(1 1 0) RhPtNi2 surface in P4mm, 3.8 Å thick by vdW-DF2 (remark: doubtful: it includes the strain energy of another functional's geometry) => surface energy γ 1.7 J/m²